Simulation summary

| formula | space group | theory | elastic tensor component C33 [GPa] | elastic tensor component C44 [GPa] | Poisson's ratio ν_H in the Hill approximation | aggregate compressional wave velocity V_P [km s⁻¹] | S-wave velocity of the polycrystalline material [km s⁻¹] | Θ_D (elastic) [K] |
|---|---|---|---|---|---|---|---|---|
| tetragonal Ga₃Hf₄V | I4/mcm, tetragonal | DFT (PBEsol) | 226.3 | 41.87 | 0.306 | 4.326 | 2.285 | 292.3 |